First-principles data

[TM] CoN in F-43m, -4.5% uniaxial strain along [110]: electronic DOS in a window of about ±0.2 eV centered on the Fermi energy = 0.729 states/eV per atom, mean Fermi speed = 4.750 10⁵ m/s, strain energy per atom = 8.122 meV per atom, applied uniaxial stress (σ > 0 for tension) = -6.135 GPa
[SCAN+rVV10] TaRhNi in P63/mmc (remark: doubtful): electronic DOS in a window of about ±0.2 eV centered on the Fermi energy = 0.324 states/eV per atom
[WC] Ta2WNb2C5 in P3m1: electronic DOS in a window of about ±0.2 eV centered on the Fermi energy = 0.664 states/eV per atom
[DFT (LDA)] VRh in P4/mmm: electronic DOS in a window of about ±0.2 eV centered on the Fermi energy = 1.038 states/eV per atom, mean Fermi speed = 4.605 10⁵ m/s
[r2SCAN+rVV10] Pt3Au in P4/mmm: electronic DOS in a window of about ±0.2 eV centered on the Fermi energy = 1.410 states/eV per atom, mean Fermi speed = 3.379 10⁵ m/s
[DFT-r2SCAN] V2CN in P-6m2: electronic DOS in a window of about ±0.2 eV centered on the Fermi energy = 0.549 states/eV per atom, mean Fermi speed = 4.200 10⁵ m/s
[HSE12s] ZrCu2Ga in P4/mmm: electronic DOS in a window of about ±0.2 eV centered on the Fermi energy = 0.623 states/eV per atom, mean Fermi speed = 4.329 10⁵ m/s
[DFT-PBEsol] Au2AgCuIn2 in C2: electronic DOS in a window of about ±0.2 eV centered on the Fermi energy = 0.253 states/eV per atom, unscreened plasma energy averaged over polarisation directions = 6.314 eV, ⟨ρλ⟩ (orientational average) = 13.46 10⁻¹⁶ Ω m²